Calculated properties

optB88-vdW//rev-vdW-DF2 run on the reaction CH3C(CH2)(CH3)N* → CH3C(CH2)CH3* + N* on Mo(110) (remark: not checked against measurements) finished: reaction energy (each species adsorbed separately) = -0.36 eV
r2SCAN+rVV10 run on otherwise H-covered Si(110), loss peak (mostly the Ge-H stretch of GeH bonded to three Si) in the infrared difference spectrum (after less before, reacting groups only, field normal to the surface, 20 cm-1 line width) of the step Cl* + H* → HCl(g) (at two bonded surface atoms (Si-Cl and Ge-H)), 1.3 nm² cell (remark: not checked against measurements; this method's intensities are noisy on Si and Ge, and weak ones by twofold or more; the product may have lower forms) finished: infrared intensity lost (per cell, as that of one line of the same height) = 13 km/mol
CCSD(T)//ωB97X-D3(BJ) run on gas-phase dissociative ionization e⁻ + OsMe4 → OsMe3 + CH3⁺ + 2 e⁻ (remark: not checked against measurements) finished: thermochemical threshold energy at 0 K = 12.78 eV
r2SCAN on r2SCAN+rVV10 geometries run on non-crystalline GeO₂, reaction Ge-O + HF → Ge-F + H-O of one molecule with one Ge-O bond, single 1.73 Å bond picked for low TS energy, attacked Ge 4-fold coordinated by O, leaving O 2-fold coordinated by Ge, bond angle at that O 130° (remark: not checked against measurements; a learned potential made the glass) finished: energy of the molecule beside the bond before it reacts (relative to the free gas and the empty glass) = -0.51 eV
scalar-relativistic MP2 run on an isolated pair of neutral Zn and Y atoms, lowest electronic state found, head-on collision, by centre-of-mass energy (remark: not checked against measurements) finished: distance of closest approach (at 3 eV) = 2.017 Å, distance of closest approach (at 30 eV) = 1.352 Å, distance of closest approach (at 100 eV) = 1.057 Å, distance of closest approach (at 300 eV) = 0.818 Å, distance of closest approach (at 1000 eV) = 0.607 Å, distance of closest approach (at 3000 eV) = 0.4246 Å
r²SCAN run on V_O–2F complex near the interface of a-HfO₂ on a-In₃GaZn₂O₈, 0.5 Å into the a-In₃GaZn₂O₈ from interface 2 (remark: one site in one model; the defect moves or rebonds away from this site; a lower structure may be missing; not checked against measurements) finished: passivation reaction energy (negative if exothermic) exchanging atoms with F2 molecules (Fermi level at mid-gap of amorphous In3GaZn2O8) = -5.57 eV, passivation reaction energy (negative if exothermic) from 2 HF, releasing H2 (Fermi level at mid-gap of amorphous In3GaZn2O8) = 0.06 eV
transition-state theory on r2SCAN+rVV10 run on a-Al₂O₃ (7.2 OH/nm²) after the reaction O-H* + Ru(tmm)(CO)₃ → O-Ru(CO)₃(tmm·H)*, reaction Ru(CO)3(tmm·H)* + H2 → RuH(CO)3* + tmm·H2, surface cell area 1.11 nm², p = 10 Pa (remark: not checked against measurements; one patch of a glass that a learned potential made; the precursor's own reaction is doubtful; the slab has a lower form) finished: log10 of the net rate per site in s⁻¹, ignoring competing reactions (150 °C) = -12.0, log10 of the net rate per site in s⁻¹, ignoring competing reactions (250 °C) = -9.1, log10 of the net rate per site in s⁻¹, ignoring competing reactions (350 °C) = -7.1, log10 of the net rate per site in s⁻¹, ignoring competing reactions (450 °C) = -5.7
transition-state theory on optB88-vdW//r2SCAN+rVV10 run on TiN(100) (clean surface), tetrakis(dimethylamido)hafnium adsorbed, surface cell area 1.16 nm², p = 10 Pa (remark: not checked against measurements) finished: log10 of the equilibrium fractional coverage by the intact molecule, ignoring reactions (250 °C) = 0.0
r²SCAN run on amorphous indium gallium oxide with an atomic In:Ga ratio of 3:1, Ga atom (bonded to 4 O at 1.82 to 1.84 Å), pristine structure from quench run 3 (remark: such values missed their lab check; a learned potential made the glass) finished: quadrupole coupling C_Q of ⁷¹Ga = 14.4 MHz, field-gradient asymmetry η = 0.14
r²SCAN run on InGaZnO4 (space group P2/m), vacancy of O next to a vacancy of O, with its cations ordered, on the O site with 3 In + 1 Zn neighbours at a mean 2.12 Å and the O site with 3 In + 1 Zn neighbours at a mean 2.12 Å, net spin 1 μB at charge +1 and 0 μB at charge 0, in a metastable form at charge 0 (remark: one charge is never the lowest (negative U); one charge would lose its carrier to a band; this method missed its lab check) finished: transition level above valence band (+1/0) = 1.98 eV, transition level below conduction band (+1/0) = -0.19 eV
B3LYP-D4/C-PCM run on aqueous-phase Ti(OH)₃-NHTi(OH)₃, before any attack on the bond shown by the dash, its lowest tautomer has a proton moved finished: Ti-N distance (bond to the leaving group) = 2.113 Å
transition-state theory on rev-vdW-DF2//r2SCAN+rVV10 run on bare W(110), tetrakis(ethylmethylamido)hafnium adsorbed on a full inhibitor layer of acetylacetone (enol) (bound by Hacac → C5H7O2* + ½ H2; 2.7 per nm²), less one molecule per cell,, 1.48 nm² cell (remark: not checked against measurements; with estimated vibrations) finished: Arrhenius activation energy of molecular desorption (250 °C) = 0.80 eV, log10 of the rate constant of molecular desorption in s⁻¹ (150 °C) = 10.9, log10 of the rate constant of molecular desorption in s⁻¹ (250 °C) = 12.7
r2SCAN+rVV10 run on Sn adatom on freestanding monolayer 1T-SnS₂ (remark: depends on the cell's size; such values missed their lab check) finished: transition level above valence band (+1/0) = 1.36 eV, transition level below conduction band (+1/0) = 0.59 eV, transition level relative to the vacuum level (+1/0) = -5.75 eV
B2GP-PLYP-D3(BJ)//ωB97X-D3(BJ) run on gas-phase dissociative ionization e⁻ + SiCl3(OPh) → SiCl2(OPh)⁺ + Cl + 2 e⁻ (remark: not checked against measurements) finished: thermochemical threshold energy at 0 K = 11.95 eV
rev-vdW-DF2 run on the reaction Si2H6* → SiH3SiH2* + H* on Si-terminated CoSi2(111) precovered with 5.4 SiCl per nm², 1.12 nm² cell (remark: this method missed its lab check on clean surfaces' barriers) finished: activation barrier from the adsorbed reactant = 0.67 eV, reverse activation barrier from the separately adsorbed products = 1.32 eV, energy of the transition state relative to the gas-phase reactant = 0.19 eV
scalar-relativistic ωB97M-V run on an isolated pair of neutral Ni and Sr atoms, lowest electronic state found, relative to the separate atoms (remark: not checked against measurements) finished: interaction energy (1.2 Å apart) = 39.65 eV, interaction energy (1.3 Å apart) = 24.17 eV, interaction energy (1.4 Å apart) = 14.50 eV, interaction energy (1.5 Å apart) = 8.525 eV, interaction energy (1.6 Å apart) = 4.886 eV, interaction energy (1.8 Å apart) = 1.406 eV
ωB97M(2)//PBE0-D3(BJ) run on gas-phase reaction MoCpEt(CO)3 → MoCp(CO)3 + Et finished: bond dissociation enthalpy at 298 K = 190.6 kJ/mol
r²SCAN run on amorphous In-Ga-Zn oxide (In:Ga:Zn = 1:1:4), In atom (neighbours O at 2.13, 2.15, 2.18, 2.22, 2.32 and 2.36 Å; nearest metal Ga at 2.89 Å), defect-free, quenched sample 4 (remark: not checked against measurements; a learned potential made the glass) finished: initial-state In 1s binding-energy shift (relative to its element's mean in the defect-free film) = 0.03 eV
transition-state theory on r2SCAN+rVV10 (no better than guessing on published processes) run on bare Cu(111) versus amorphous Ta2O5 with 4.7 OH per nm², initial uptake of HfCl4 after the inhibitor pyridine (100 Pa; a full layer wherever it stays), precursor at 10 Pa (remark: this method missed its lab check on sticking probabilities; first steps on ideal surfaces, not a film's selectivity; one patch of a glass that a learned potential made; the limits are for a further step that takes 1 s or no time; the slab has a lower form; this approach missed its lab check on selectivity; uptake on Cu(111) is rough; uptake on Ta2O5 may be too high) finished: lower limit of log10 of the uptake rate on Cu(111) over that on Ta2O5 (150 °C) = -20.7, lower limit of log10 of the uptake rate on Cu(111) over that on Ta2O5 (250 °C) = -19.8, lower limit of log10 of the uptake rate on Cu(111) over that on Ta2O5 (350 °C) = -7.2, upper limit of log10 of the uptake rate on Cu(111) over that on Ta2O5 (150 °C) = -10.7, upper limit of log10 of the uptake rate on Cu(111) over that on Ta2O5 (250 °C) = -9.4, upper limit of log10 of the uptake rate on Cu(111) over that on Ta2O5 (350 °C) = 0.0
r²SCAN run on amorphous indium zinc oxide with an atomic In:Zn ratio of 1:3, O atom (bonded to 1 In and 3 Zn; 3.33 Å from the defect) at interstitial H (charge -1; as a hydroxyl; nearest metals Zn at 2.2 Å, Zn at 2.4 Å, Zn at 2.4 Å, Zn at 2.4 Å and Zn at 2.4 Å) (remark: such values missed their lab check; a learned potential made the glass; it may ionize in a larger cell; metals trap two of the electrons, and in HSE06 such forms are almost never as stable as charge +1) finished: quadrupole coupling C_Q of ¹⁷O = 1.46 MHz, field-gradient asymmetry η = 0.66
a collision-limit estimate on CCSD(T)//PBE0-D3(BJ) run on gas-phase reaction TeCl(NEt2) → TeCl + NEt2 (remark: not checked against measurements; spin-orbit coupling is treated only roughly) finished: log10 of an upper bound on the high-pressure rate constant in s⁻¹ (200 °C) = -3.4, log10 of an upper bound on the high-pressure rate constant in s⁻¹ (300 °C) = 0.4, log10 of an upper bound on the high-pressure rate constant in s⁻¹ (400 °C) = 3.1
r2SCAN+rVV10 run on ferroelectric Pca2_1 Hf₀.₅Zr₀.₅O₂(001) film sandwiched between Hf(0001) electrodes under short-circuit conditions, 8 cation planes thick, ordered alloy, hcp Hf strained to fit the film, abrupt single-domain model, polarization counted from cubic fluorite, planes counted from the interface that the polarization points away from (remark: not checked against measurements; the electrode is strained by up to 5.1%) finished: density of states at the Fermi level in cation plane 7 = 0.022 per eV per cation, density of states at the Fermi level in cation plane 8 = 0.28 per eV per cation
harmonic transition-state theory on rev-vdW-DF2 run on surface reaction Al(CH₃)₂Cl(ads) + RhCl(CO)₂(ads) → Al(CH₃)₂Cl₂(ads) + Rh(CO)₂(ads) on Al/Rh-terminated RhAl(110) (remark: this method missed its lab check on barriers; close to its periodic image, so may depend on the cell's size; only an estimate, as no saddle converged; further bonds break past the saddle) finished: log10 of the forward rate constant in s⁻¹ (200 °C, per site at unit coverages) = 5.4, log10 of the forward rate constant in s⁻¹ (300 °C, per site at unit coverages) = 6.6, log10 of the forward rate constant in s⁻¹ (400 °C, per site at unit coverages) = 7.4, log10 of the backward rate constant in s⁻¹ (300 °C, per site at unit coverages) = 2.6
scalar-relativistic CCSD(T) run on pair of neutral Sn and Os atoms in vacuum, CM-frame energies, classical scattering off the repulsive wall of the lowest electronic state found (remark: not checked against measurements) finished: momentum-transfer cross section (at 100 eV) = 5.61 Å²
ωB97M-V/SMD//B3LYP-D4 with 12 explicit outer waters run on solution-phase [Zr(H₂O)₈]⁴⁺ in H2O, square-antiprismatic geometry, singlet state finished: mean total intrinsic atomic orbital charge on the outer waters = 1.18 e
rev-vdW-DF2 run on RuO4 adsorbed on Ru(10-15) precovered with 8.9 O per nm², 1.35 nm² cell (remark: the layer rearranges into a higher form than its reference, and a lower one may exist; the search may have missed a lower arrangement of the layer) finished: net Bader charge on the adsorbate = -1.93 e, work function change on adsorption = 0.00 eV, highest harmonic wavenumber of the adsorbate = 639 cm-1
ωB97M-V/SMD//B3LYP-D4 run on HF₂⁻-induced splitting of the Si–N bond of the water-solvated silicon nitride cluster Si(OH)₃-N(SiH₃)₂, explicit solvation by 3 further H2O, 1 mol dm⁻³ etchant, by an associative mechanism (remark: this method missed its lab check; ωB97M-V's Si-N barriers are far below those from measured etch rates) finished: Gibbs energy barrier at 25 °C (largest rise from the reactants or any minimum reached first) = 66.1 kJ/mol, log10 of the Eyring rate per bond in s⁻¹ (25 °C, 1 mol/L of etchant) = 1.2, log10 of the second-order Eyring rate constant per bond in L mol⁻¹ s⁻¹ (25 °C, dilute limit) = 1.2
RPBE//rev-vdW-DF2 run on PtCl(CO)/PtSi(011), Si-terminated, axes b < a < c (remark: the same calculation in rev-vdW-DF2 missed its lab check) finished: formation energy (against Pt(s), CH4(g), H2O(g), HCl(g) and H2(g)) = 0.59 eV
PBE0-D3(BJ)/SMD//B3LYP-D4 run on water-induced Si-C bond scission in the Si(OH)₃-CH₂SiH₃ cluster model of SiC or SiCO in aqueous solution, in neat water with 4 additional explicit waters, associative route (remark: this method missed its lab check) finished: Gibbs energy of the reactant complex relative to the separated reactants (25 °C) = 10.6 kJ/mol, Gibbs energy of the first transition state relative to the separated reactants (Si-O forms and 2 H transfers, 25 °C) = 94.5 kJ/mol, Gibbs energy of the intermediate relative to the separated reactants (adduct, 25 °C) = 96.4 kJ/mol, Gibbs energy of the second transition state relative to the separated reactants (Si-C breaks and H transfer, 25 °C) = 171.9 kJ/mol, Gibbs energy of the product complex relative to the separated reactants (25 °C) = -61.1 kJ/mol
CCSD(T)//ωB97X-D3(BJ) run on gas-phase dissociative ionization e⁻ + CrO2HEt → CrO2Et⁺ + H + 2 e⁻ (remark: not checked against measurements; some of this molecule's thresholds have a large triples correction) finished: thermochemical threshold energy at 0 K = 11.22 eV
r2SCAN on HSE06 geometries run on HfZrO₄ (space group Pc), copper on the hafnium site (CuHf), polar orthorhombic phase, Hf and Zr in alternate (001) planes, charge +1, spin 2, about C1 symmetry, nucleus: O with 1 Cu at 1.94 Å and 2 Zr at 2.04 to 2.16 Å, 1.94 Å from the atom with the most spin (remark: this charge is never the stable one; a lower, rearranged state exists) finished: quadrupole coupling eQVzz/h of ¹⁷O = -5.44 MHz, net spin on the atom (in its Voronoi cell) = 0.239 electrons
PBEsol with a finer k-mesh on r2SCAN+rVV10 geometries run on a shorted capacitor of tetragonal (P4mm) BaTiO3 (001) between RuO2-ended SrRuO3(001) electrodes, 17 cation planes thick, ending in BaO, cubic perovskite SrRuO3 strained to fit the film, abrupt single-domain model, with Sr in place of all the outermost cations at its top interface, at the top electrode (remark: the same calculation in r2SCAN+rVV10 missed its lab check; sensitive to spin; a band edge may be pinned at the Fermi level; includes any change in the interface's bonding) finished: change in the electron barrier on polarization switching (pointing away from the electrode minus toward it) = 0.72 eV